First-principles data

- a-InGaZnO₄ obtained at a quenching rate of 270 K ps⁻¹, O atom (neighbours Ga at 1.83 Å (which has 4 O), Zn at 1.96 Å (4 O), In at 2.13 Å (6 O)), no defects, quench #1, broadening = 1 eV, energy calibrated to expt. ZnO peak: r2SCAN with a full core hole (remark: such values missed their lab check; a learned potential made the glass) photon energy at which the O K-edge absorption cross section first reaches 0.25 Mb 532.20 eV, spectral centroid Ec of the oxygen K-edge absorption in the range 528 to 548 eV 538.28 eV, 1st peak energy in O K-XANES (of 3 peaks) 534.1 eV, E_peak (O K-edge XAS, 2nd of 3 peaks) 536.8 eV, energy of the 3rd of 3 absorption maxima at the oxygen K edge 538.4 eV